DFT results

## Sn3ZnO4 [Pmm2], Cl_O (next to 2 Zn), on 1 of 16 sublattice sites
PBE+D3(BJ) results
substitution energy: 1.8 eV

## Li2GaPTe, (110) thin film, ~10 Å thick, indexed on the ordered crystal's axes
r2SCAN results
density of states within about 0.2 eV of the Fermi level: 0.220 states/eV per atom

## In2Ga5AlSe8 [P3m1], Hg substituting for Ga (site 5 of 5), 1 in 20
rVV10 results
remark: doubtful: the moment doesn't fit the electron count, so bands are partly filled on this k-mesh
net spin moment of the cell: 0.552 μB
largest spin moment on one atom: 0.032 μB

## NaMnO2 [P2/c], Pb_Na, on 1 of 8 sublattice sites
PBE results
substitution energy: 3.6 eV